Computed values

According to DFT-PBEsol, PbLaSOCl (Pm) has a m_e* of 0.99 m0.

At the DFT-HSE06 level, AuNi4Lu (F-43m) shows a lowest optical phonon frequency at Γ (imaginary shown as negative) of 109.1 cm⁻¹.

According to MACE-MPA-0+D3(BJ) (machine-learned potential), PbCsBr3 (R-3c) (remark: without LO-TO splitting) has a top zone-centre optical mode of 154 cm⁻¹.

At the DFT-PBEsol level, Sc3In4Si2 (P-62m) shows an incompressibility of 78 GPa.